Compound, Symmetry, Functional, Remark, ΔHf [eV per atom]
monoclinic Sr2Ca2SiGe3N4, #6, PBEsol, -, -0.73
triclinic Ti8CoRhAl6, #1, PBEsol, -, -0.32
Sc3RhGaAl2Sn2, Amm2, rev-vdW-DF2, doubtful: it includes the strain energy of another functional's geometry, -0.66
tetragonal Ta4VMn5, #123, r2SCAN, -, -0.12
triclinic Y2CuS2Te2O14, #2, r2SCAN, -, -2.04
cubic ordered In0.25Ga0.75P, #221, TPSS, doubtful: it includes the strain energy of another functional's geometry, 0.01
monoclinic TaIrO4, #12, MACE-MPA-0 (machine-learned potential), -, -1.87
rhombohedral KInCl3, #146, HSE06, -, -1.53
tetragonal CaPtCuGa2, #119, PET-OMAD-S (machine-learned potential), -, -0.56
monoclinic Pd2PtAu7Ag, #8, PET-OMat-S (machine-learned potential), -, -0.07
CsMgI3, P63/mmc, PET-OMAD-S (machine-learned potential), -, -1.43
cubic SrAuBi, #216, PET-OMat-S (machine-learned potential), -, -0.70
orthorhombic Ti6CrGa5, #71, r2SCAN, -, -0.41
tetragonal In4SiCS2, #121, MS1, -, 0.05
monoclinic GeC7, #8, AM05, doubtful: it includes the strain energy of another functional's geometry, 0.68
hexagonal Be2Hf, #191, MS0, doubtful: it includes the strain energy of another functional's geometry, -0.17